MgZnO2 (Pmc21) with Mo on 3.12% of the Zn sites (6.6×10²⁰ cm⁻³) (ordered alloy, periodic array of neutral dopants, at the undoped r2SCAN lattice, site symmetry 1, no spin-orbit coupling) was studied in TASK on r²SCAN geometries (remark: not checked against measurements; another form is close in energy, and other methods may prefer it; its carriers are neither clearly free nor bound), where its calculated mean energy of the third-lowest majority-spin impurity band in the gap above the valence band edge equals 3.45 eV, its calculated bottom of the third-lowest majority-spin impurity band in the gap (above the valence band edge) equals 3.40 eV, its calculated top of the third-lowest majority-spin impurity band in the gap (above the valence band edge) equals 3.46 eV, its electron filling of the third-lowest in-gap impurity band in the majority-spin channel equals 100 %, its share on Mo of the third-lowest majority-spin impurity band in the gap equals 69 % and its share on Mo's neighbors of the third-lowest majority-spin impurity band in the gap equals 22 %.